We ran r2SCAN meta-GGA on monoclinic nickel diphosphide (C2/c) and found that its minimum distance from Ni to any other atom is 2.193 Å.